- 3C-SiC, beryllium on the silicon site, net spin 2 μB at charge 0 and 1 μB at charge -1: HISS (remark: the spin is unsure; such values missed their lab check) relaxation energy in charge state 0, from the equilibrium geometry of charge state -1 0.52 eV, Huang–Rhys S of the final charge state 0 after a vertical transition at the geometry of charge state -1 9.1, effective phonon energy ħΩ in charge state 0, along the 0/-1 configuration coordinate 52 meV, relaxation energy in charge state -1, from the equilibrium geometry of charge state 0 0.78 eV, Huang–Rhys S of the final charge state -1 after a vertical transition at the geometry of charge state 0 9.5, effective phonon energy ħΩ in charge state -1, along the 0/-1 configuration coordinate 79 meV
- monoclinic HfO2 (P21/c), Sc on Hf's site next to Sc on Hf's site, charge -1, spin 1/2, about C1 symmetry, nucleus: Sc with 7 O at 2.06 to 2.33 Å, part of the defect, 2.17 Å from the atom with the most spin: HSE (remark: transition-metal guests' couplings missed their lab check; this charge is never the stable one) scandium-45 isotropic hyperfine constant -13.2 MHz, axial anisotropic part b of the scandium-45 hyperfine tensor (A∥ = a + 2b) -0.24 MHz
- polar orthorhombic (Pca21) Hf0.5Zr0.5O2 with Sr on 3.12% of the cation sites and compensating vacancies on 1.56% of the O sites, clamped to the polar phase's (001) plane at -3% biaxial strain, in its own lowest orientation, one quasi-random Zr16Hf15SrO63 cell: LDA (remark: not checked against measurements) energy difference from the polar Pca2_1 film, E − E$_{film}$(Pca2_1) -61.8 meV per formula unit
- Al$_{2}$O$_{3}$(1$\bar{1}$02) (α phase, clean surface), ordered monolayer of the alcohol C10H5F17O (R-OH → RO* + H*, R = 1H,1H,2H,2H-perfluorodecyl, H* on a surface anion), 2.74 molecules per nm², 2 per cell: r2SCAN+rVV10 on rev-vdW-DF2 geometries (remark: not checked against measurements) energy of reaction per attached molecule starting from the unfunctionalised substrate and the gas (negative if downhill) -2.66 eV
- an extra Y atom in amorphous SiOCN with 11% H, charge 0, mean over cells' lowest sites: r²SCAN (remark: not checked against measurements; the glass is a bond-switching model; charge or spin leaves the guest in some cells) solution energy relative to bulk Y -0.36 eV, solution energy with a gas-phase Y atom as reference -4.47 eV
- metathesis reaction TaH(CH$_{3}$)$_{3}$Cl + BH$_{3}$ → TaH$_{2}$(CH$_{3}$)$_{3}$ + BH$_{2}$Cl in the gas phase: collision-limit rate theory on PW6B95-D3(BJ)//ωB97X-D3(BJ) (remark: not checked against measurements; no saddle was found, and the real rate may be far lower; the pair may be trapped as a complex) log10 of an upper limit on the rate constant (cm³ molecule⁻¹ s⁻¹) at 100 °C in the high-pressure limit -18.9, log10 of an upper limit on the rate constant (cm³ molecule⁻¹ s⁻¹) at 200 °C in the high-pressure limit -16.5, log10 of an upper limit on the rate constant (cm³ molecule⁻¹ s⁻¹) at 300 °C in the high-pressure limit -15.0, log10 of an upper limit on the rate constant (cm³ molecule⁻¹ s⁻¹) at 400 °C in the high-pressure limit -13.9
- 3-layer stack of α-In2Se3-type In2S3 (fourfold side up) in AcBbA BaCcB CbAaC stacking, sites lettered from the bottom, anions in capitals: rev-vdW-DF2 with spin-orbit coupling (remark: not checked against measurements; rough, as the gap is nearly or fully closed) layer-resolved CBM weight (layer 2, numbered bottom to top) 0.00 %, layer-resolved CBM weight (layer 3, numbered bottom to top) 1 %
- Al(C$_{2}$H$_{5}$)I adsorbate on D0₂₃-type ZrAl$_{3}$(110), Al termination: r2SCAN+rVV10//rev-vdW-DF2 (remark: the same calculation in rev-vdW-DF2 missed its lab check; some starts fell apart, so it may be short-lived) ΔE$_{form}$ (ref. Al(s), CH$_{4}$(g), HI(g), H$_{2}$(g)) -0.93 eV
- amorphous indium-gallium oxide (1:2 In:Ga), O atom (bonded to 2 In and 1 Ga at 1.82 to 2.17 Å), defect-free, quenched sample 6: r2SCAN with semicore states (remark: such values missed their lab check; a learned potential made the glass; the sign means little, as η is near 1) NQCC C_Q for ¹⁷O 4.92 MHz
- Ir(111)-(2×2) with 0.25 ML of O in fcc sites, surface Ir atom (bonded to 9 Ir, and to F of the adsorbate; 1.2 Å below the adsorbate-free surface's top heavy atom; one of 2 alike) beside intact adsorbed TiF4, coverage 0.98 per nm²: r2SCAN+rVV10 (remark: partly dissociated, with a bond stretched by over 18%; a bond of the surface opens) minimum bond distance r$_{min}$(Ir–Ir) 2.66 Å, upper end of the Ir–Ir bond-length range 2.75 Å, distance from surface Ir to the bonded F atom of the adsorbate 2.06 Å
- splitting of surface-bound CH$_{3}$CH$_{2}$CH$_{2}$N(CH$_{3}$)CH$_{3}$ into surface-bound CH$_{3}$CHCH$_{2}$N(CH$_{3}$)CH$_{3}$ and one hydrogen adatom on the nickel/silicon-terminated (010) face of NiSi (b the shortest axis, c the longest): rev-vdW-DF2 (remark: not checked against measurements) energy of reaction with all species adsorbed separately -0.64 eV
- an O vacancy with added N near the interface of amorphous Al2O3 on amorphous InGaZnO4, 6.6 Å into the amorphous InGaZnO4 from interface 2: HSE (remark: one site in one model; the glass itself may hold the carrier; the defect moves or rebonds away from this site; includes a wider rearrangement of the stack; an unsure charge correction; this method missed its lab check) defect level (+5/-1) above E$_{V}$ of a-InGaZnO$_{4}$ 2.03 eV
- Ni$_{3}$Si (Pm$\bar{3}$m, #221): PBEsol on r2SCAN geometries formation energy from the elements -0.53 eV atom⁻¹ [expt.: formation enthalpy -0.386 eV/atom (298 K)]
- amorphous In-Ga-Zn-O (In:Ga:Zn = 2:1:1), O atom (neighbours Ga at 1.85 Å (which has 5 O), Zn at 1.90 Å (4 O), In at 2.21 Å (6 O)), defect-free, quenched sample 8, 1 eV broadening, energy scale calibrated to ZnO's measured peak: LAK with a full core hole on r2SCAN geometries (remark: not checked against measurements; a learned potential made the glass) O K-edge absorption cross section at the 1st of 3 peaks 0.89 Mb, peak absorption cross section at the oxygen K edge (2nd peak out of 3) 0.85 Mb, oxygen K-edge X-ray absorption cross section at peak 3 of 3 0.35 Mb
- germanium vacancy close to the interface between SiO$_{2}$ and Si$_{0.75}$Ge$_{0.25}$(110) strained to the Si lattice constant, 2.9 Å into the Si0.75Ge0.25 from interface 1, at a site bonded to 1 Ge + 3 Si: HSE (remark: one site in one model; the defect moves or rebonds away from this site; this method missed its lab check) Fermi-contact term A$_{iso}$ for Ge-73, atom of highest spin density, q = -3 -285.3 MHz
- amorphous indium-zinc oxide (5:1 In:Zn), O atom (bonded to 2 In and 1 Zn at 1.93 to 2.10 Å), defect-free, quenched sample 6: LAK on r2SCAN geometries (remark: such values missed their lab check; a learned potential made the glass) NQCC C_Q for ¹⁷O 5.02 MHz
- amorphous In-Ga-Zn-O (In:Ga:Zn = 3:1:2), O atom (bonded to 2 In and 2 Ga; 3.97 Å from the defect) at an O vacancy holding one H (charge -1; as H on metal; the missing O was bonded to 1 In and 3 Zn; nearest metals Zn at 1.7 Å, Zn at 1.9 Å, In at 2.0 Å, Zn at 2.1 Å and Zn at 3.3 Å): LAK on r2SCAN geometries (remark: such values missed their lab check; a learned potential made the glass; it may ionize in a larger cell; metals trap two of the electrons, and in HSE06 such forms are almost never as stable as charge +1) NQCC C_Q for ¹⁷O 3.68 MHz
- Gd-for-Hf substitution at the (110)-plane 180° ferroelectric domain wall in o-phase (Pca2_1) Hf$_{0.5}$Zr$_{0.5}$O$_{2}$, with the tetragonal pattern reversed and the polar layers in register, cations ordered in planes that alternate along c, charge -1, defect at (0, 0, 0) of the non-polar parent's cell, one defect per 74 Å² of wall: PBEsol on r2SCAN+rVV10 geometries (remark: not checked against measurements; uncorrected for its images' field, which can attract the wall) defect binding energy at the domain wall, where positive values favour binding 0.046 eV, absolute domain-to-domain energy difference of the defect 0.001 eV
- V_Si near the interface of HfO$_{2}$-capped SiO$_{2}$ on Si(110), 6.5 Å into the Si from interface 1, the upper (110) face of Si against SiO2, at a site bonded to 4 Si: HSE (remark: one site in one model; one charge is only metastable; a nearby site is lower; a lower state of another sort isn't counted; this method missed its lab check) (+2/+1) charge transition level above the Si VBM -0.20 eV, E$_{C}$ − E$_{t}$ (+2/+1, Si) 1.33 eV, defect level (+2/+1) above E$_{V}$ of a-SiO$_{2}$ 3.36 eV, depth of the (+2/+1) defect level below the conduction band edge of amorphous SiO$_{2}$ 4.12 eV, defect level (+2/+1) above E$_{V}$ of a-HfO$_{2}$ 2.67 eV, depth of the (+2/+1) defect level below the conduction band edge of amorphous HfO$_{2}$ 2.88 eV
- OH-terminated α-cristobalite SiO$_{2}$(101) with 4.9 OH nm⁻² as single silanols, reaction O-SiMe2Cl* + H2O → O-SiMe2(OH)* + HCl (co-reactant's ligand exchange; following O-H* + SiMe2Cl2 → O-SiMe2Cl* + HCl; the grafted Si is bonded to one O of the surface), 1.63 nm² cell: transition-state theory on HSE06-D3(BJ)//r2SCAN+rVV10 with a ωB97M-V cluster correction (remark: r2SCAN+rVV10 missed its lab check on barriers; a higher saddle may lie on the way) log_10 k(300 °C) for barrier crossing by the adsorbed reactant (k in s⁻¹) 1.3, log_10 k(400 °C) for barrier crossing by the adsorbed reactant (k in s⁻¹) 2.7
- amorphous In-Ga-Zn oxide (In:Ga:Zn = 1:1:4), Zn atom (bonded to 4 O; 3.13 Å from the defect) at an O vacancy holding one H (charge +1; as H on metal; the missing O was bonded to 2 Ga and 2 Zn; nearest metals Ga at 1.8 Å, Ga at 1.9 Å, Zn at 2.5 Å, Zn at 2.7 Å and Zn at 3.3 Å): LAK on r2SCAN geometries (remark: such values missed their lab check; a learned potential made the glass; includes a lasting rearrangement of the glass; the sign means little, as η is near 1) ⁶⁷Zn quadrupolar coupling constant C_Q 22.4 MHz
- wurtzite ZnO (P6$_{3}$mc, #186), platinum on the zinc site, charge -1, spin 1/2, about Cs symmetry, nucleus: O with 3 Zn at 1.95 Å and 1 Pt at 2.29 Å, 2.29 Å from the atom with the most spin: DD-PBE0 on HSE06 geometries isotropic hyperfine parameter a for ¹⁷O -108 MHz, A$_{dip}$(¹⁷O) (A∥ = A$_{iso}$ + 2A_dip) -21.8 MHz, ¹⁷O C$_{Q}$ -2.13 MHz, local spin population from Voronoi analysis 0.136 electrons
- T-phase (P42/nmc) Hf$_{0.5}$Zr$_{0.5}$O$_{2}$ (100) film with 7 layers of metal ions and vacuum on both sides, indexed on a 3.6 × 3.6 × 5.2 Å cell, Hf and Zr in alternate planes, bare: HSE06 on r2SCAN+rVV10 geometries (remark: this method missed its lab check; it may have no barrier to the lower form; only metastable; the k-mesh can miss a band edge) E$_{vac}$ − E$_{VBM}$(bulk) averaged over both surfaces 7.80 eV
- amorphous In-Ga-Zn-O (In:Ga:Zn = 1:4:1), O atom (bonded to 2 Ga and 1 Zn; 3.61 Å from the defect) at an O vacancy holding two H (charge 0; as two H on metals; the missing O was bonded to 2 Ga and 1 Zn; nearest metals Ga at 1.8 Å, Ga at 2.4 Å, Zn at 2.6 Å, Ga at 3.0 Å and Ga at 3.6 Å): r²SCAN (remark: not checked against measurements; a learned potential made the glass; includes a lasting rearrangement of the glass; with the core hole its sign may differ) initial-state O 1s core-level shift (CLS) from the mean O binding energy in the defect-free film -0.03 eV, change in the atom's initial-state O 1s binding energy on introducing the defect 0.00 eV
- amorphous Si$_{2}$N$_{2}$O with NH$_{2}$, OH and NH surface densities of 1.7, 3.4 and 3.4 nm⁻², respectively, etch step (*NH)(*O)Si(OH)2 + H2O(g) → (*NH)Si(OH)3 + *OH (H2O breaking the Si-O back bond; once the site has reacted with 1 H2O), at the Si that starts bonded to O at 1.62, O at 1.63, O at 1.66 and N at 1.71 Å, whose 1.66 Å bond breaks, 1.18 nm² cell: r2SCAN+rVV10 (remark: one patch of a glass that a learned potential made; one site of one small amorphous model; the surface is metastable, as it has a lower form) change in zero-point energy from the adsorbed reactant to the transition state -0.07 eV, change in zero-point energy from the separated reactants to the transition state 0.02 eV, ΔE$_{ZPE}$ of adsorption into the pre-reaction state 0.09 eV
- 2-atom zinc nucleus on the surface of monolayer MoTe$_{2}$, unreacted with the surface: r2SCAN+rVV10 (remark: this method missed its lab check) heaped or upright minus flat-lying energy difference 0.25 eV
- amorphous In-Zn oxide (In:Zn = 1:3), O atom (bonded to 1 In and 3 Zn; 3.06 Å from the defect) at an O vacancy with one H 4.1 Å away (charge -1; as H on metal; the missing O was bonded to 1 In and 3 Zn; the metals nearest to the vacant site are In at 1.4 Å, Zn at 1.8 Å, Zn at 2.1 Å, Zn at 2.7 Å and Zn at 3.3 Å): r²SCAN (remark: such values missed their lab check; a learned potential made the glass; it may ionize in a larger cell; metals trap two of the electrons, and in HSE06 such forms are almost never as stable as charge +1) NQCC C_Q for ¹⁷O -1.41 MHz, quadrupole asymmetry parameter η 0.47
- β-Si$_{3}$N$_{4}$(0001) surface with 6.0 F atoms and 6.0 NH groups per nm², etch step (*N)2SiF2 + H2O(g) → (*N)SiF2(OH) + *NH (H2O breaking the Si-N back bond; once the site has reacted with 1 HF; the site also has a dative bond to *NH2), 1.50 nm² cell: HSE06-D3(BJ)//r2SCAN+rVV10 (remark: r2SCAN+rVV10 missed its lab check on barriers; a higher saddle may lie on the way; a lower path may exist) E$_{a}$ (from the adsorbed state) 1.18 eV, E(TS) − E(separated reactants) 0.81 eV
- the reaction AlFI2* → AlI2* + F* on Al-terminated NiAl(100): optB88-vdW//rev-vdW-DF2 (remark: this method puts whole depositions too far uphill; an adsorbate has partly split) energy of reaction with all species adsorbed separately -0.06 eV
- wurtzite GaN (P6$_{3}$mc, #186), fluorine interstitial defect next to boron on the gallium site, charge 0, spin 1/2, about Cs symmetry: PBEsol on HSE06 geometries total boron spin population 0.01 electrons, total fluorine spin population 0.07 electrons, total gallium spin population 0.02 electrons, total nitrogen spin population 0.89 electrons
- AlN with dual cation substitution by B (8.33%) and La (8.33%) in the layered-hexagonal (h-BN-type) phase, layers held planar, stress-free, one quasi-random Al40B4La4N48 cell: r2SCAN+rVV10 (remark: not checked against measurements) relative energy with respect to the wurtzite phase 300.4 meV per formula unit
- Gd-substituted polar orthorhombic Hf$_{0.75}$Zr$_{0.25}$O$_{2}$ with Gd on 6.25% of cation sites and 1.56% of the O sites vacant to compensate it, stress-free, one quasi-random Hf23Zr7Gd2O63 cell: r2SCAN+rVV10 effective number of nearest neighbors of Gd 6.4, mean bond length at Gd sites 2.292 Å, effective number of nearest neighbors of Hf 6.7, mean bond length at Hf sites 2.130 Å, effective number of nearest neighbors of Zr 6.6, mean bond length at Zr sites 2.141 Å